Calculated properties

SrLi2GeS2Se2 (C2) by PET-OMat-S (machine-learned potential) => B_0 36 GPa
ScTiCu4GeAl (P4/mmm) by PET-OMAD-S (machine-learned potential) => B_0 118 GPa
TiIrBi (F-43m) by PBEsol => B_0 152 GPa
Ba2SrS3 (P-3m1) by PET-OMAD-S (machine-learned potential) => B_0 47 GPa
PbGe7 (I-42m) by PET-OMAD-S (machine-learned potential) => B_0 55 GPa
SnGe7Si4 (P3m1) by PBEsol => B_0 72 GPa
Hf2Ta2C3 (I4/mmm) by SevenNet-0 (machine-learned potential) => B_0 248 GPa
LiMg3Sc4Pt4 (P-1) by PET-MAD-S 1.6 (machine-learned potential) => B_0 92 GPa
Sr4S2BrCl3 (Cm) by PET-MAD-S 1.6 (machine-learned potential) => B_0 20 GPa
ordered Ta1.5Nb1.5C2 (Amm2) by PBEsol => B_0 291 GPa
Ge4C (C2/m) by PBEsol => B_0 92 GPa
Mo6ZnSi (Pm-3) by PET-MAD-S 1.6 (machine-learned potential) => B_0 194 GPa
Mn2CuSi (P4/mmm) by PET-OMat-S (machine-learned potential) => B_0 144 GPa
Hf3TiC4 (P4/mmm) by PET-MAD-S 1.6 (machine-learned potential) => B_0 220 GPa
ScBiSe3 (P2_1/m) by PBEsol => B_0 29 GPa
Mo4AlSiN2 (P-6m2) by PET-MAD-S 1.6 (machine-learned potential) (remark: doubtful: the cell is unstable against strain in DFT) => B_0 212 GPa
ordered SnS0.4Se0.4Te0.2 (R3m) by PET-OMat-S (machine-learned potential) => B_0 33 GPa
ordered K0.5Na0.5InIBr (P2/m) by PBEsol => B_0 17 GPa
ZrHf2Se4Te2 (P3m1) by rVV10 => B_0 32 GPa
LaPtC2 (Amm2) by PBEsol => B_0 150 GPa
MgLu3N (Pm-3m) by LDA => B_0 93 GPa
Ir2PdZn4 (I4/mmm) by PBEsol => B_0 175 GPa
SrAgCuGe2 (I-4m2) by HSE06 => B_0 69 GPa
SrRuIrO6 (P312) by SevenNet-l3i5 (machine-learned potential) => B_0 83 GPa